Computed values

Q: What does r²SCAN give for the cubic ZrNi₄Ag(331) surface [F4̄3m, #216] (no spin)?
A: The surface energy γ is 2.43 J/m².